DFT results

1. Ag2CaSiTe4 in I-42m: GGA-PBEsol formation energy per atom -0.37 eV atom⁻¹
2. AsCaCdCl in R-3m: B3LYP calculated electronic band gap 2.19 eV
3. Mg3Sr3As4P2 in P-62m: GGA-PBEsol (remark: doubtful: the cells may differ in a second way, such as a distortion that only some of them made, so their differences needn't come from the stated change) atomic volume 24.4 Å³ per atom
4. Ca2STe in R3m: GGA-PBEsol atomic volume 26.9 Å³ per atom
5. bismuth niobate in C2/c: GGA-PBEsol calculated electronic band gap 2.52 eV [experiment: BiNbO4 (phase not stated): band gap 2.6 eV]
6. ordered Sn0.5Ge0.5 in P-6m2: r²SCAN (remark: doubtful) isotropic average of the lattice thermal conductivity tensor at 300 K 8.262 W/m·K, lattice contribution to the thermal conductivity normal to the c axis at 300 K 9.720 W/m·K, phonon thermal conductivity along the c-axis at 300 K 5.346 W/m·K, isotropic average of the lattice thermal conductivity tensor at 300 K in the absence of isotopic disorder 8.718 W/m·K
7. Pd2Ni4ZnCd5 in I4/mmm, at 4.5 GPa: r²SCAN atomic volume 14.5 Å³ per atom
8. AuGeZn2 in P63/mmc: LDA+SOC average DOS within approximately ±0.2 eV of the Fermi level 0.378 states/eV per atom
9. NiPt5Rh2 in I4/mmm: MACE-MPA-0 (machine-learned potential) atomic volume 14.8 Å³ per atom
10. In2Ga3AlAs6 in P3m1: GGA-PBEsol atomic volume 24.5 Å³ per atom
11. TiWZn4 in P4/mmm: MACE-MPA-0 (machine-learned potential) (remark: doubtful: it relaxed to a cell whose proportions differ from the given one's by over 8%) atomic volume 14.5 Å³ per atom
12. ordered HgS0.25Se0.75 in P-43m: PET-OMAD-S (machine-learned potential) atomic volume 27.9 Å³ per atom
13. AsCu3Se2Te2 in C2: MACE-MPA-0 (machine-learned potential) frequency of the lowest Γ-point optical mode (negative values denote imaginary frequencies) 52.08 cm^-1
14. Pb2SSnTe2 in P3m1, ε_biax = +1.6% in the (0001) plane, all other strains zero: vdW-DF3-opt2 calculated electronic band gap 0.43 eV
15. Cd2HgSeTe2 in P1: r²SCAN calculated electronic band gap 0.45 eV
16. SnV5 in Cmmm: PET-OMat-S (machine-learned potential) arithmetic mean of the Voigt and Reuss shear moduli 66.39 GPa, E_VRH 175.5 GPa, VRH Poisson's ratio 0.322, polycrystalline longitudinal sound velocity 5.988 km s⁻¹, polycrystalline transverse sound velocity 3.071 km s⁻¹, Debye temperature from elastic constants 418.3 K
17. H2NNa in Cm: DFT-LDA calculated electronic band gap 1.80 eV
18. Mo2ReW in P4/mmm: r²SCAN formation energy per atom 0.04 eV atom⁻¹
19. CdZr3N4 in I4/mmm: HSE average DOS within approximately ±0.2 eV of the Fermi level 0.215 states/eV per atom
20. Al3Fe2Mn in P4/mmm: HSE (remark: doubtful: it relaxed to a cell whose proportions differ from the given one's by over 8%) frequency of the lowest Γ-point optical mode (negative values denote imaginary frequencies) -522.9 cm^-1
21. sodium hexafluorotitanate in P-31m: AM05 (remark: doubtful: it includes the strain energy of another functional's geometry) formation energy per atom -3.13 eV atom⁻¹
22. CaHNSr in R3m: GGA-PBEsol formation energy per atom -0.79 eV atom⁻¹
23. S6Sn2Zr in R-3: DFT-LDA formation energy per atom -0.83 eV atom⁻¹
24. KNaTl2Cl4 in P2/m: HSE calculated E_g^dir 4.414 eV